Simulation summary

crystal & space group & system & functional & result \\
\hline
InAlO2 & R-3m & neutral O interstitial, 28-atom cell, from the pure elements & SevenNet-0 (machine-learned potential) & defect formation enthalpy ΔH$_{f}$ -1.80 eV \\
AgCd$_{2}$TlS$_{4}$ (silver cadmium thallium sulfide) & I$\bar{4}$2m & - & PBEsol & bulk modulus K 60 GPa \\
ordered Cd$_{0.125}$Hg$_{0.75}$Zn$_{0.125}$S & P$\bar{4}$2m & neutral V$_\text{Hg}$ (site 1 of 3), periodic cell with 32 atoms & r2SCAN & average displacement of first-nearest-neighbor atoms away from the defect site -0.170 Å; largest displacement magnitude among host-lattice atoms 0.174 Å \\
PbBrI & Pnma & (100) surface, 8.7 Å film & r2SCAN & mean distance to the closest neighbouring atom 2.959 Å; height difference between the highest and lowest nuclei in the film 7.454 Å; shortest nearest-neighbor distance 2.769 Å \\